Calculations on ZrO2 (monoclinic, P21/c) (epitaxially strained to the (101) plane of the polar phase at +2% biaxial strain, in its own lowest-energy orientation) with r²SCAN (remark: not checked against measurements) yield a shortest edge of the pseudocubic cell of 5.042 Å, a middle edge of the pseudocubic cell of 5.149 Å and a longest edge of the pseudocubic cell of 5.173 Å.

With r2SCAN+rVV10, we obtain for antipolar o-HfO2 (Pbca) with 3.12% Mg cation substitution compensated by 1.56% vacancies on the O sublattice (polar-phase (111) in-plane lattice, ε∥ = -3%, this phase in its lowest-energy epitaxial orientation, single quasirandom Hf31MgO63 supercell) (remark: not checked against measurements) a shortest edge of the pseudocubic cell of 4.945 Å, a middle edge of the pseudocubic cell of 5.009 Å and a longest edge of the pseudocubic cell of 5.157 Å.

With r²SCAN, we obtain for tetragonal P42/nmc ZrO2 co-doped with Sc on 3.12% of cation sites and F on 1.56% of anion sites (zero external stress, random alloy modelled by one Zr31ScO63F SQS) (remark: not checked against measurements) a shortest edge of the pseudocubic cell of 5.093 Å, a middle edge of the pseudocubic cell of 5.093 Å and a longest edge of the pseudocubic cell of 5.226 Å.

Calculations on antipolar orthorhombic (Pbca) Hf0.5Zr0.5O2 with Y on 6.25% of the cation sites and compensating vacancies on 1.56% of the O sites (clamped to the polar phase's (001) plane at +2% biaxial strain, in its own lowest orientation, one quasi-random Hf15Zr15Y2O63 cell) with LDA (remark: not checked against measurements) yield a shortest edge of the pseudocubic cell of 4.907 Å, a middle edge of the pseudocubic cell of 5.112 Å and a longest edge of the pseudocubic cell of 5.311 Å.

With r2SCAN+rVV10, we obtain for tetragonal (P42/nmc) HfO2 with Ti on 6.25% of the cation sites (clamped to the polar phase's (111) plane at -3% biaxial strain, in its own lowest orientation, one quasi-random Hf30Ti2O64 cell) (remark: not checked against measurements; the tetragonal cell is distorted, and is tetragonal only on average) a shortest edge of the pseudocubic cell of 5.060 Å, a middle edge of the pseudocubic cell of 5.073 Å and a longest edge of the pseudocubic cell of 5.291 Å.

With PBEsol, we obtain for P42/nmc Hf0.5Zr0.5O2 containing 6.25 cation% Y, 3.12 cation% Ge and compensating vacancies on 1.56% of O sites (zero external stress, random alloy modelled by one Zr15Hf14Y2GeO63 SQS) (remark: not checked against measurements) a shortest edge of the pseudocubic cell of 5.077 Å, a middle edge of the pseudocubic cell of 5.077 Å and a longest edge of the pseudocubic cell of 5.142 Å.

Calculations on P42/nmc ZrO2 containing 6.25 cation% Al, 3.12 cation% Si and compensating vacancies on 1.56% of O sites (zero external stress, random alloy modelled by one Zr29Al2SiO63 SQS) with HSE06 (remark: not checked against measurements; the tetragonal cell is distorted, and is tetragonal only on average) yield a shortest edge of the pseudocubic cell of 5.060 Å, a middle edge of the pseudocubic cell of 5.064 Å and a longest edge of the pseudocubic cell of 5.187 Å.

With r2SCAN+rVV10, we obtain for the tetragonal (P42/nmc) phase of Hf0.5Zr0.5O2 doped with Y on 6.25% of cation sites, with 1.56% of the O sites vacant for charge compensation (zero external stress, random alloy modelled by one Hf15Zr15Y2O63 SQS) a shortest edge of the pseudocubic cell of 5.080 Å, a middle edge of the pseudocubic cell of 5.089 Å and a longest edge of the pseudocubic cell of 5.166 Å.

Calculations on antipolar orthorhombic (Pbca) ZrO2 with Yb on 18.8% of the cation sites and compensating vacancies on 4.69% of the O sites (stress-free, one quasi-random Zr26Yb6O61 cell) with r²SCAN (remark: not checked against measurements; a more distorted form of the stress-free antipolar phase is lower) yield a shortest edge of the pseudocubic cell of 5.132 Å, a middle edge of the pseudocubic cell of 5.140 Å and a longest edge of the pseudocubic cell of 5.245 Å.

With r2SCAN+rVV10, we obtain for the antipolar Pbca phase of ZrO2 with 6.25% of the cations replaced by Ga, another 6.25% by Sc and 3.12% of the O atoms removed for charge compensation (zero external stress, random alloy modelled by one Zr28Ga2Sc2O62 SQS) (remark: not checked against measurements) a shortest edge of the pseudocubic cell of 5.040 Å, a middle edge of the pseudocubic cell of 5.075 Å and a longest edge of the pseudocubic cell of 5.212 Å.

Calculations on antipolar o-Hf0.5Zr0.5O2 (Pbca) with 6.25% Be cation substitution compensated by 3.12% vacancies on the O sublattice (zero external stress, random alloy modelled by one Hf15Zr15Be2O62 SQS) with r2SCAN+rVV10 (remark: not checked against measurements) yield a shortest edge of the pseudocubic cell of 5.027 Å, a middle edge of the pseudocubic cell of 5.083 Å and a longest edge of the pseudocubic cell of 5.206 Å.

Calculations on monoclinic (P21/c) Hf0.5Zr0.5O2 with Ca on 6.25% of the cation sites and compensating vacancies on 3.12% of the O sites (clamped to the polar phase's (001) plane at +2% biaxial strain, in its own lowest orientation, one quasi-random Hf15Zr15Ca2O62 cell) with LDA (remark: not checked against measurements) yield a shortest edge of the pseudocubic cell of 5.102 Å, a middle edge of the pseudocubic cell of 5.110 Å and a longest edge of the pseudocubic cell of 5.305 Å.

With r2SCAN+rVV10, we obtain for Ge-doped m-Hf0.5Zr0.5O2 (P21/c), 6.25 cat% Ge (polar-phase (001) in-plane lattice, ε∥ = 0%, this phase in its lowest-energy epitaxial orientation, single quasirandom Hf15Zr15Ge2O64 supercell) (remark: not checked against measurements) a shortest edge of the pseudocubic cell of 5.018 Å, a middle edge of the pseudocubic cell of 5.251 Å and a longest edge of the pseudocubic cell of 5.278 Å.

Calculations on Sr-doped m-ZrO2 (P21/c), 3.12 cat% Sr, with 1.56% compensating O vacancies (polar-phase (111) in-plane lattice, ε∥ = +2%, this phase in its lowest-energy epitaxial orientation, single quasirandom Zr31SrO63 supercell) with LDA (remark: not checked against measurements) yield a shortest edge of the pseudocubic cell of 4.934 Å, a middle edge of the pseudocubic cell of 5.089 Å and a longest edge of the pseudocubic cell of 5.306 Å.

Calculations on Ca-doped monoclinic HfO2 (P21/c) with 3.12% of cation sites doped, charge-compensating O vacancies on 1.56% of O sites and uncompensated O vacancies on a further 1.56% (zero external stress, random alloy modelled by one Hf31CaO62 SQS) with PBEsol (remark: not checked against measurements) yield a shortest edge of the pseudocubic cell of 5.104 Å, a middle edge of the pseudocubic cell of 5.178 Å and a longest edge of the pseudocubic cell of 5.277 Å.

With LDA, we obtain for germanium and titanium co-doped ZrO2, monoclinic P21/c polymorph, 3.12% and 3.12% of cation sites respectively (zero external stress, random alloy modelled by one Zr30GeTiO64 SQS) (remark: not checked against measurements) a shortest edge of the pseudocubic cell of 5.069 Å, a middle edge of the pseudocubic cell of 5.148 Å and a longest edge of the pseudocubic cell of 5.245 Å.

With PBEsol, we obtain for the antipolar Pbca phase of Hf0.5Zr0.5O2 with 6.25% of the cations replaced by Al, another 3.12% by Ge and 1.56% of the O atoms removed for charge compensation (zero external stress, random alloy modelled by one Zr15Hf14Al2GeO63 SQS) (remark: not checked against measurements) a shortest edge of the pseudocubic cell of 4.991 Å, a middle edge of the pseudocubic cell of 5.025 Å and a longest edge of the pseudocubic cell of 5.198 Å.

Calculations on Pbcn HfO2 with Si on 3.12% of the cation sublattice and 3.12% of the O sublattice vacant, uncompensated (zero external stress, random alloy modelled by one Hf31SiO62 SQS) with r²SCAN (remark: not checked against measurements) yield a shortest edge of the pseudocubic cell of 4.898 Å, a middle edge of the pseudocubic cell of 5.194 Å and a longest edge of the pseudocubic cell of 5.732 Å.

With LDA, we obtain for t-phase (P42/nmc) HfO2 with Ce dopants on 6.25% of cation sites filling adjacent cation planes in turn, planes normal to b in the polar phase (Hf30Ce2O64 periodic cell, no epitaxial constraint, relaxed lattice) a shortest edge of the pseudocubic cell of 5.027 Å, a middle edge of the pseudocubic cell of 5.028 Å and a longest edge of the pseudocubic cell of 5.116 Å.

With r²SCAN, we obtain for antipolar orthorhombic (Pbca) Hf0.5Zr0.5O2 with Nb on 12.5% of the cation sites and N on 6.25% of the anion sites (stress-free, one quasi-random Hf14Zr14Nb4O60N4 cell) (remark: not checked against measurements) a shortest edge of the pseudocubic cell of 5.006 Å, a middle edge of the pseudocubic cell of 5.073 Å and a longest edge of the pseudocubic cell of 5.236 Å.

With LDA, we obtain for lanthanum and tantalum co-doped HfO2, monoclinic P21/c polymorph, 3.12% and 3.12% of cation sites respectively (zero external stress, random alloy modelled by one Hf30LaTaO64 SQS) (remark: not checked against measurements) a shortest edge of the pseudocubic cell of 5.065 Å, a middle edge of the pseudocubic cell of 5.156 Å and a longest edge of the pseudocubic cell of 5.218 Å.

Calculations on Si-substituted HfO2 with the tetragonal P42/nmc structure and an Si cation fraction of 6.25% (polar-phase (001) in-plane lattice, ε∥ = +2%, this phase in its lowest-energy epitaxial orientation, single quasirandom Hf30Si2O64 supercell) with r²SCAN (remark: not checked against measurements; the tetragonal cell is distorted, and is tetragonal only on average) yield a shortest edge of the pseudocubic cell of 5.019 Å, a middle edge of the pseudocubic cell of 5.097 Å and a longest edge of the pseudocubic cell of 5.404 Å.

Calculations on Ca-substituted polar orthorhombic ZrO2 with Ca on 3.12% of cation sites and 1.56% of the O sites vacant to compensate it (polar-phase (001) in-plane lattice, ε∥ = -3%, this phase in its lowest-energy epitaxial orientation, single quasirandom Zr31CaO63 supercell) with r²SCAN (remark: not checked against measurements) yield a shortest edge of the pseudocubic cell of 4.924 Å, a middle edge of the pseudocubic cell of 5.129 Å and a longest edge of the pseudocubic cell of 5.349 Å.

Calculations on monoclinic Hf0.5Zr0.5O2 (P21/c) with uncompensated O vacancies on 1.56% of O sites (polar-phase (111) in-plane lattice, ε∥ = -2%, this phase in its lowest-energy epitaxial orientation, single quasirandom Hf16Zr16O63 supercell) with PBEsol (remark: not checked against measurements; the monoclinic phase is strongly distorted) yield a shortest edge of the pseudocubic cell of 5.036 Å, a middle edge of the pseudocubic cell of 5.155 Å and a longest edge of the pseudocubic cell of 5.345 Å.

With HSE06, we obtain for monoclinic (P21/c) ZrO2 with S on 3.12% of the anion sites (Zr32O62S2 periodic cell, no epitaxial constraint, relaxed lattice) (remark: not checked against measurements) a shortest edge of the pseudocubic cell of 5.164 Å, a middle edge of the pseudocubic cell of 5.263 Å and a longest edge of the pseudocubic cell of 5.273 Å.

With PBEsol, we obtain for Gd/Nb co-doped tetragonal Hf0.5Zr0.5O2 (P42/nmc) with 12.5% Gd and 12.5% Nb on the cation sites (zero external stress, random alloy modelled by one Hf12Zr12Gd4Nb4O64 SQS) (remark: not checked against measurements) a shortest edge of the pseudocubic cell of 5.100 Å, a middle edge of the pseudocubic cell of 5.113 Å and a longest edge of the pseudocubic cell of 5.182 Å.

With PBEsol, we obtain for cerium-doped o-Hf0.5Zr0.5O2 (Pbcn), dopant content 6.25% of cation sites (polar-phase (001) in-plane lattice, ε∥ = 0%, this phase in its lowest-energy epitaxial orientation, single quasirandom Hf15Zr15Ce2O64 supercell) (remark: not checked against measurements) a shortest edge of the pseudocubic cell of 5.061 Å, a middle edge of the pseudocubic cell of 5.260 Å and a longest edge of the pseudocubic cell of 5.610 Å.

With LDA, we obtain for the tetragonal (P42/nmc) phase of Hf0.5Zr0.5O2 doped with Sc on 18.8% of cation sites, with 4.69% of the O sites vacant for charge compensation (zero external stress, random alloy modelled by one Hf13Zr13Sc6O61 SQS) (remark: not checked against measurements; the tetragonal cell is distorted, and is tetragonal only on average; nearer to cubic than to tetragonal) a shortest edge of the pseudocubic cell of 5.026 Å, a middle edge of the pseudocubic cell of 5.027 Å and a longest edge of the pseudocubic cell of 5.029 Å.

Calculations on Gd-substituted polar orthorhombic ZrO2 with Gd on 6.25% of cation sites and 1.56% of the O sites vacant to compensate it (polar-phase (001) in-plane lattice, ε∥ = -2%, this phase in its lowest-energy epitaxial orientation, single quasirandom Zr30Gd2O63 supercell) with PBEsol (remark: not checked against measurements) yield a shortest edge of the pseudocubic cell of 4.975 Å, a middle edge of the pseudocubic cell of 5.157 Å and a longest edge of the pseudocubic cell of 5.292 Å.

With r2SCAN+rVV10, we obtain for tetragonal (P42/nmc) ZrO2 with Zn on 3.12% of the cation sites and compensating vacancies on 1.56% of the O sites (clamped to the polar phase's (111) plane at +2% biaxial strain, in its own lowest orientation, one quasi-random Zr31ZnO63 cell) (remark: not checked against measurements; the tetragonal cell is distorted, and is tetragonal only on average) a shortest edge of the pseudocubic cell of 5.107 Å, a middle edge of the pseudocubic cell of 5.121 Å and a longest edge of the pseudocubic cell of 5.240 Å.

With r2SCAN+rVV10, we obtain for Co-doped m-HfO2 (P21/c), 6.25 cat% Co, with 3.12% compensating O vacancies (zero external stress, random alloy modelled by one Hf30Co2O62 SQS) (remark: not checked against measurements) a shortest edge of the pseudocubic cell of 5.101 Å, a middle edge of the pseudocubic cell of 5.159 Å and a longest edge of the pseudocubic cell of 5.268 Å.

Calculations on the tetragonal (P42/nmc) phase of HfO2 doped with Mg on 6.25% of cation sites, with 3.12% of the O sites vacant for charge compensation (polar-phase (111) in-plane lattice, ε∥ = 0%, this phase in its lowest-energy epitaxial orientation, single quasirandom Hf30Mg2O62 supercell) with r2SCAN+rVV10 (remark: not checked against measurements; the tetragonal cell is distorted, and is tetragonal only on average) yield a shortest edge of the pseudocubic cell of 5.043 Å, a middle edge of the pseudocubic cell of 5.071 Å and a longest edge of the pseudocubic cell of 5.121 Å.